Q: What does r2SCAN give for TlInO2 [Ima2]?
A: The mean electron effective mass is 0.65 electron masses.

Q: What does PBEsol give for BiVO4 [Cmcm]?
A: The mean electron effective mass is 0.99 electron masses.